Calculated properties

Formula, Space group, System, Method, Remark, Result
PtSnTe4, Imma, -, PET-OMAD-S (machine-learned potential), without LO-TO splitting, highest Γ-point phonon frequency 178 cm^-1
Al4NP3, R3m, -, HSE06 hybrid DFT, -, bulk modulus B 103 GPa
BaAu2GaGe, F222, -, HSE06 hybrid DFT, -, theoretical band gap 0.00 eV
SnHg2ZnTe4, R3m, -, DFT (PBEsol), without LO-TO splitting, highest Γ-point phonon frequency 168 cm^-1
Cs5HBr4, I4/m, -, optPBE-vdW, -, me* 0.64 m0
RhZr2Hf, P4/mmm, -, SevenNet-0 (machine-learned potential), -, bulk modulus B 118 GPa
BiGaO3, Cm, at 3 GPa, r2SCAN+D3(BJ)-ATM, -, static relative permittivity 54.8
K3HCl2, P-3m1, -1.5% strain applied along the [11-20] axis, r2SCAN meta-GGA, -, atomic volume 28.4 Å3/atom
Cd3BeS2Se2, R3m, under biaxial strain of +1% in the (10-10) plane, r2SCAN meta-GGA, -, strain energy 1.379 meV/atom; half-trace of the in-plane stress tensor (compression negative) 0.915 GPa
AlLiGe, F-43m, -, PET-OMAD-S (machine-learned potential), -, bulk modulus B 59 GPa
ZnRhHf4, P4/mmm, under biaxial strain of +3% in the (001) plane, optB86b-vdW, -, density of electronic states g(E) within roughly 0.2 eV on either side of the Fermi level 0.633 states/eV per atom; strain energy 18.40 meV/atom; half-trace of the in-plane stress tensor (compression negative) 5.344 GPa
MgPb2N6C6O6, R-3, same cell size and shape as Ba2MgN6C6O6, HSE06 hybrid DFT, -, theoretical band gap 4.88 eV
Mg3Al2O6, R3m, -, PET-MAD-S 1.6 (machine-learned potential), without LO-TO splitting, highest Γ-point phonon frequency 781 cm^-1
Ba3MoO6, C2/m, -, r2SCAN meta-GGA, -, unit cell dimension a 10.50 Å; b-axis lattice constant 6.090 Å; lattice constant c 6.315 Å; density 5.946 g/cc; average nearest-neighbor distance ⟨dNN⟩ 2.145 Å; conventional unit cell angle β 123.4 deg
Sc3Au2Zn, P4/mmm, -, MACE-MPA-0 (machine-learned potential), -, bulk modulus B 77 GPa
InCu, P6/mmm, -, DFT (PBEsol), -, product of resistivity and electron mean free path along the c direction 10.20 10⁻¹⁶ Ω m²
BaZnGa, P63/mmc, on the lattice of SrZnGa, r2SCAN meta-GGA, -, product of resistivity and electron mean free path along the c direction 11.48 10⁻¹⁶ Ω m²
InPd3, Pm-3m, +1.6% strain applied along the [110] axis, PBEsol+DMFT, -, largest local d moment surviving at long times in the paramagnet 0.034 μ_B; maximum short-time (τ = 0) d-shell moment 0.680 μ_B; ratio of the quasiparticle effective mass to the band mass 1.056
Mn3V6Ti2Hf, Immm, under biaxial strain of -1.2% in the (001) plane, r2SCAN meta-GGA, without LO-TO splitting, highest Γ-point phonon frequency 315 cm^-1
MoCa3O6, R3, -, HSE06 hybrid DFT, -, theoretical min. direct gap 4.170 eV
zinc metagermanate, Amm2, +3% strain applied along the [010] axis, rigid-ion Morse (force field), -, atomic volume 14.1 Å3/atom
AuAgTa3, I4mm, -, PET-OMat-S (machine-learned potential), -, "frequency of the highest optical mode at Γ in the computed cell 176.8 cm^-1; energy of mixing ΔE_mix (reference states: Ta3Au2 and Ta3Ag2, both in space group I4/mmm) -1.738 meV/atom"
ordered Sc0.6In0.2Ga0.2N, R3m, -, r2SCAN+rVV10, -, theoretical min. direct gap 2.116 eV
ordered Ge0.6Sn0.4SSe, P3m1, -, r2SCAN+D3(BJ), without LO-TO splitting, highest Γ-point phonon frequency 370 cm^-1
InZn2AgSe4, I-42m, -, DFT (PBEsol), -, lowest zone-center optical phonon frequency (negative if imaginary) 44.55 cm^-1
MgPb3Se2Te2, R3m, under biaxial strain of +1% in the (10-10) plane, r2SCAN meta-GGA, -, atomic volume 30.3 Å3/atom
Li2Rb2GeO4, C2/m, -, SCAN, -, me* 0.42 m0
TiSiO4, Cmmm, -, DFT (PBEsol), -, me* 0.82 m0
ordered LiCl0.75Br0.25, Pm-3m, under biaxial strain of +2.4% in the (001) plane, HSE06 hybrid DFT, -, atomic volume 18.3 Å3/atom
LiLaSTe, R-3m, under biaxial strain of +1.5% in the (10-10) plane, SevenNet-0 (machine-learned potential), without LO-TO splitting, highest Γ-point phonon frequency 267 cm^-1
Rh2SrP2, I4/mmm, same cell size and shape as BaRh2P2, DFT-LDA, -, density of electronic states g(E) within roughly 0.2 eV on either side of the Fermi level 0.553 states/eV per atom
CoRhTa, P63/mmc, under biaxial strain of +3% in the (0001) plane, r2SCAN meta-GGA, -, unit cell dimension a 4.357 Å; lattice constant c 5.191 Å; density 13.34 g/cc; average nearest-neighbor distance ⟨dNN⟩ 2.542 Å; minimum first-shell coordination distance d_min of Rh 2.596 Å; distance from rhodium to the furthest atom in its first coordination sphere 2.830 Å